WC predicts that the (110) surface of YLuN2 (P4/mmm) (9.5 Å film) (remark: doubtful: it includes the strain energy of another functional's geometry) has a surface energy per unit area of 1.14 J/m². AM05 gives a (110) slab of fct PtFe (film 7.6 angstroms in thickness) (remark: doubtful: it includes the strain energy of another functional's geometry) a surface energy per unit area of 2.73 J/m². DFT-PBEsol predicts that a (110) slab of HfTi2N2O (I4mm, #107) (film 6.5 angstroms in thickness) has a surface energy per unit area of 1.42 J/m². PET-OMAD-S (machine-learned potential) predicts that a (11-20) slab of PdAu (R-3m, #166) (film 9.9 angstroms in thickness) has a surface energy per unit area of 1.59 J/m². DFT-PBE predicts that a (001) slab of palladium diselenide (Pa-3, #205) (film 12.5 angstroms in thickness) has a surface energy per unit area of 0.21 J/m². vdW-DF-cx gives a (001) slab of fcc cobalt (film 19.3 angstroms in thickness) (remark: doubtful: it includes the strain energy of another functional's geometry) a surface energy per unit area of 3.28 J/m². Measurements on Co (Fm-3m) find a mean surface energy of 2.282 J/m² (high temperature, near melting point). EAM (force field) gives the (110) surface of B2 MgAg (Pm-3m) (9.3 Å film) a surface energy per unit area of 0.53 J/m². MACE-MPA-0 (machine-learned potential) gives a (100) slab of double perovskite strontium nickel molybdate (I4/m, #87) (film 11.1 angstroms in thickness) (remark: not the ground state) a surface energy per unit area of 1.00 J/m². PET-MAD-S 1.6 (machine-learned potential) predicts that the (11-20) surface of Cd2SeTe (P3m1) (9.1 Å film) has a surface energy per unit area of 0.25 J/m². MACE-MPA-0 (machine-learned potential) predicts that the (100) surface of SrYCoO4 (I4mm) (7.4 Å film) has a surface energy per unit area of 0.85 J/m². AM05 predicts that a (11-20) slab of GePb3C3Sn (P3m1, #156) (film 9.9 angstroms in thickness) (remark: doubtful: it includes the strain energy of another functional's geometry) has a surface energy per unit area of 0.80 J/m². PET-OMAD-S (machine-learned potential) gives the (111) surface of Au3Li (Pm-3m) (6.9 Å film) a surface energy per unit area of 0.91 J/m². PET-OMAD-S (machine-learned potential) gives the (11-20) surface of ScGaN2 (R-3m) (4.6 Å film) a surface energy per unit area of 2.45 J/m². MACE-MPA-0 (machine-learned potential) gives the (100) surface of IrRh5 (C2/m) (19.9 Å film) a surface energy per unit area of 2.00 J/m². DFT-PBE predicts that the (110) surface of NbO2 (I41/a) (10.3 Å film) has a surface energy per unit area of 0.82 J/m². PET-MAD-S 1.6 (machine-learned potential) predicts that a (100) slab of K5Ba2Sb3 (I4/mmm, #139) (film 8.7 angstroms in thickness) has a surface energy per unit area of 0.37 J/m². SevenNet-l3i5 (machine-learned potential) predicts that a (100) slab of tetragonal rutile vanadium dioxide (film 11.3 angstroms in thickness) has a surface energy per unit area of 0.93 J/m². DFT-PBE gives a (0001) slab of HfNi3 (P6_3/mmc, #194) (film 12.9 angstroms in thickness) a surface energy per unit area of 1.99 J/m². SevenNet-0 (machine-learned potential) gives a (001) slab of rutile hafnium oxide (film 14.6 angstroms in thickness) a surface energy per unit area of 1.80 J/m². WC gives the (001) surface of Li4PH (I41/a) (6.0 Å film) (remark: doubtful: it includes the strain energy of another functional's geometry) a surface energy per unit area of 0.72 J/m². DFT (r2SCAN) gives the (11-20) surface of rhombohedral BiAlO3 (R3c) (8.1 Å film) a surface energy per unit area of 1.27 J/m². DFT-PBE predicts that a (0001) slab of Mo2As2O (R-3m, #166) (film 6.3 angstroms in thickness) (remark: doubtful: it includes the strain energy of another functional's geometry) has a surface energy per unit area of 0.60 J/m². DFT-PBEsol predicts that a (10-10) slab of iron monoantimonide (P6_3/mmc, #194) (film 3.4 angstroms in thickness) has a surface energy per unit area of 1.20 J/m². DFT-PBEsol gives the (001) surface of CeTe (Fm-3m) (12.5 Å film) a surface energy per unit area of 0.52 J/m².